harmonic transition-state theory on rev-vdW-DF2 gives CH₃C(CH)CH₂(ads) → CH₃C(C)CH₂(ads) + H(ads) on Al-terminated Al₃Ta(110) (remark: this method missed its lab check on barriers) a log10 of the forward rate constant in s⁻¹ (200 °C) of 6.1, a log10 of the forward rate constant in s⁻¹ (300 °C) of 7.4, a log10 of the forward rate constant in s⁻¹ (400 °C) of 8.2 and a log10 of the backward rate constant in s⁻¹ (300 °C, per site at unit coverages) of 9.8. r2SCAN+SOC + Boltzmann transport with a constant mean free path predicts that orthorhombic YNiSi₃ in Cmmm (DFT-r2SCAN optimised structure, a0 < c0 < b0) (remark: not checked against measurements) has a transverse orbital magnetoresistance Δρ/ρ (averaged over three axes, with field times mean free path at 100 T nm) of 2.2 %, a transverse orbital magnetoresistance Δρ/ρ (averaged over three axes, with field times mean free path at 1000 T nm) of 57 %, a longitudinal orbital magnetoresistance Δρ/ρ (averaged over three axes, with field times mean free path at 100 T nm) of 0.89 % and a longitudinal orbital magnetoresistance Δρ/ρ (averaged over three axes, with field times mean free path at 1000 T nm) of 19 %. HSE06 on r2SCAN+rVV10 geometries gives a free-standing (110) film of 6 cation layers cut from tetragonal (P42/nmc) ZrO2 (indexed on a 3.6 × 3.6 × 5.2 Å cell, at +3% biaxial strain, bare, held to its symmetry) (remark: not checked against measurements; keeps its phase only while its symmetry is held; the k-mesh can miss a band edge) an electron affinity (from the bulk band edge, mean of both faces) of 2.95 eV. r²SCAN predicts that an O atom (bonded to 3 In and 1 Zn; 3.87 Å from the defect) at interstitial H (charge +1; as a hydroxyl; nearest metals Zn at 2.3 Å, Zn at 2.4 Å, Zn at 2.8 Å, In at 2.9 Å and Zn at 2.9 Å) in non-crystalline In–Ga–Zn oxide with [In]:[Ga]:[Zn] = 4:2:3 (remark: such values missed their lab check; a learned potential made the glass) has a quadrupole coupling C_Q of ¹⁷O of -2.54 MHz and a field-gradient asymmetry η of 0.69.